Simulation summary

With HSE06, we obtain for RbLaZrO4 (space group P-421m) a calculated min. direct gap of 5.06 eV.
Calculations on cubic mercury scandium sulfide HgSc2S4 (space group Fd-3m, No. 227) with HSE06 yield a calculated min. direct gap of 1.12 eV.
Calculations on Sn9O14 (space group P2/c) with HSE06 yield a calculated min. direct gap of 0.91 eV.
Calculations on inverse spinel Cd$_{2}$SnO$_{4}$ (space group Imma, No. 74) with HSE06 yield a calculated min. direct gap of 1.89 eV and a bandgap calculated with spin–orbit coupling (SOC) of 1.86 eV.
With HSE06, we obtain for Ba$_{13}$Hg$_{2}$Te$_{13}$ (space group I4/mmm, No. 139) a calculated min. direct gap of 1.95 eV.
With HSE06, we obtain for Li$_{2}$PO$_{2}$N (space group Cmc2$_{1}$, No. 36) a calculated min. direct gap of 7.61 eV.
Calculations on Bi2TeO6 (space group Cmce) with HSE06 yield a calculated min. direct gap of 2.86 eV and a bandgap calculated with spin–orbit coupling (SOC) of 2.82 eV.
Calculations on Na$_{2}$W$_{3}$S$_{4}$ (space group R-3, No. 148) with HSE06 yield a calculated min. direct gap of 2.37 eV and a bandgap calculated with spin–orbit coupling (SOC) of 2.18 eV.
Calculations on K$_{3}$TaSe$_{4}$ (space group Ama2, No. 40) with HSE06 yield a calculated min. direct gap of 3.20 eV and a bandgap calculated with spin–orbit coupling (SOC) of 2.98 eV.
With HSE06, we obtain for ZnBeS2 (space group Pna21) a calculated min. direct gap of 4.70 eV, a density ρ of 3.40 g/cm3 and an energy above the convex hull of competing phases of 18 meV atom⁻¹.
With HSE06, we obtain for Y$_{2}$Bi$_{2}$O$_{7}$ (space group C222$_{1}$, No. 20) a calculated min. direct gap of 2.28 eV and a bandgap calculated with spin–orbit coupling (SOC) of 2.28 eV.
Calculations on K2MgP2S6 (space group P21/c) with r2SCAN+rVV10 yield a calculated min. direct gap of 3.51 eV.
Calculations on Sr$_{4}$Sb$_{2}$S (space group I-42d, No. 122) with HSE06 yield a calculated min. direct gap of 1.65 eV and a bandgap calculated with spin–orbit coupling (SOC) of 1.48 eV.
Calculations on Ru3SeS5 (space group P21) with HSE06 yield a calculated min. direct gap of 1.65 eV and a bandgap calculated with spin–orbit coupling (SOC) of 1.54 eV.
With HSE06, we obtain for TiTaVIr$_{3}$Ge$_{2}$Bi (space group Cm, No. 8) a calculated min. direct gap of 1.71 eV.
With HSE06, we obtain for Ac$_{4}$O$_{3}$I$_{4}$ (space group Pmm2, No. 25) a calculated min. direct gap of 1.48 eV and a bandgap calculated with spin–orbit coupling (SOC) of 0.89 eV.
With r2SCAN+U, we obtain for majindeite (Mg$_{2}$Mo$_{3}$O$_{8}$) a calculated min. direct gap of 2.50 eV.
Calculations on NaSnP (space group P63mc) with HSE06 yield a calculated min. direct gap of 1.76 eV.
Calculations on CeHfO$_{2}$N (space group Pna2$_{1}$, No. 33) with HSE06 yield a calculated min. direct gap of 3.36 eV and a bandgap calculated with spin–orbit coupling (SOC) of 3.28 eV.
With r2SCANh, we obtain for Sr$_{4}$SiTeSe (space group I2$_{1}$2$_{1}$2$_{1}$, No. 24) a calculated min. direct gap of 1.56 eV, a density ρ of 4.25 g/cm3 and an energy above the convex hull of competing phases of 75 meV atom⁻¹.
With HSE06, we obtain for MgGa$_{2}$Te$_{4}$ (space group R-3m, No. 166) a calculated min. direct gap of 0.65 eV and a bandgap calculated with spin–orbit coupling (SOC) of 0.36 eV.
Calculations on Ca3ZnMnO6 (space group R-3c) with HSE06 yield a calculated min. direct gap of 4.36 eV.
Calculations on LiSb$_{3}$O$_{8}$ (space group P2$_{1}$/c, No. 14) with HSE06 yield a calculated min. direct gap of 3.04 eV and a bandgap calculated with spin–orbit coupling (SOC) of 3.05 eV.
Calculations on Cs$_{2}$MnSe$_{2}$ (space group Pccm, No. 49) with HSE06 yield a calculated min. direct gap of 2.47 eV.
With HSE06, we obtain for In2(CN2)3 (space group R-3c) a calculated min. direct gap of 3.39 eV and a bandgap calculated with spin–orbit coupling (SOC) of 3.39 eV.
Calculations on Ti$_{2}$MoC$_{2}$O$_{2}$ (space group P6$_{3}$/mmc, No. 194) with r²SCAN yield a calculated min. direct gap of 0.35 eV and a bandgap calculated with spin–orbit coupling (SOC) of 0.05 eV.
With HSE06+D3, we obtain for CuF2 (space group Cmc21) a calculated min. direct gap of 4.93 eV, a density ρ of 4.57 g/cm3 and an energy above the convex hull of competing phases of 88 meV atom⁻¹. Experimentally, CuF2 (P21/c) has a density of 4.85 g/cm³.
With HSE06, we obtain for Ca$_{6}$RuO$_{8}$ (space group Fm-3m, No. 225) a calculated min. direct gap of 2.15 eV.
Calculations on α-HgCrO$_{4}$ with HSE06 yield a calculated min. direct gap of 3.00 eV.
Calculations on Ca$_{4}$TiN$_{4}$ (space group P-1, No. 2) with HSEsol yield a calculated min. direct gap of 2.66 eV, a density ρ of 3.19 g/cm3 and an energy above the convex hull of competing phases of -53 meV atom⁻¹.
Calculations on Sn$_{2}$Ge$_{9}$Si$_{4}$ (space group C222$_{1}$, No. 20) with HSE06 yield a calculated min. direct gap of 1.15 eV and a bandgap calculated with spin–orbit coupling (SOC) of 1.11 eV.
Calculations on BiO(NO$_{3}$) (space group Ibca, No. 73) with HSE06 yield a calculated min. direct gap of 4.03 eV and a bandgap calculated with spin–orbit coupling (SOC) of 3.41 eV.